{"formula": "OH-covered amorphous SiO₂ (4.1 nm⁻²)", "case": "etch step (*O)3SiF + HF(g) + H2O(g) → (*O)2SiF2 + *OH + H2O(g) (HF breaking the Si-O back bond, with H2O as the proton's relay), initial first coordination shell of one Si: F at 1.58 Å and O at 1.60, 1.61, 1.63 Å, in-plane cell area 1.45 nm²", "xc": "ωB97M-V//r2SCAN+rVV10 with a CCSD(T) cluster correction", "remark": "not checked against measurements; one patch of a glass that a learned potential made; one site of one small amorphous model; the reference surface relaxed to a lower form; the surface is metastable, as it has a lower form", "initial-state coadsorption energy E_coads for both molecules (negative values indicate binding) [eV]": -1.16, "energy change of reaction, separated reactants to products after desorption [eV]": -1.32, "energy of reaction from the isolated reactants to the adsorbed products, without desorption [eV]": -1.97, "desorption energy (E_des) of the gas-phase product [eV]": 0.65}
{"formula": "β-Si₃N₄(0001) terminated with 6.0 NH₂ and 6.0 NH groups per nm²", "case": "reaction N-Hf(C5H5)(NMe2)2* + NH3 + NH3 → N-Hf(C5H5)(NH2)(NMe2)* + HNMe2 + NH3 (co-reactant's ligand exchange; following N-H* + HfCp(NMe2)3 → N-Hf(C5H5)(NMe2)2* + HNMe2; the grafted Hf is bonded to one NH of the surface), 1.50 nm² simulation cell", "xc": "HSE06-D3(BJ)//r2SCAN+rVV10", "remark": "not checked against measurements", "coadsorption energy Eco-ads of both molecules before they react, negative if bound [eV]": -0.78, "energy change on going from the separated reactants to the separated products [eV]": 0.08, "E(separated products, best site found) − E(separated reactants) [eV]": -0.18, "energy of reaction from isolated reactants to adsorbed products, before any product desorbs [eV]": -0.29, "total desorption energy of the two gaseous products [eV]": 0.37}
{"formula": "silicon (100)-(2×1) with a single hydrogen on each dimer atom", "case": "etch step (*Si)2(*SiH)Si(OH) + H2O(g) + H2O(g) → (*Si)2Si(OH)2 + *SiH2 + H2O(g) (H2O breaking the Si-Si dimer bond, with a second H2O as the proton's relay), in-plane supercell area: 1.18 nm2", "xc": "RPBE//r2SCAN+rVV10", "remark": "not checked against measurements", "initial-state coadsorption energy E_coads for both molecules (negative values indicate binding) [eV]": -0.36, "energy change of reaction, separated reactants to products after desorption [eV]": -0.38, "energy of reaction from the isolated reactants to the adsorbed products, without desorption [eV]": -0.35, "desorption energy (E_des) of the gas-phase product [eV]": -0.03}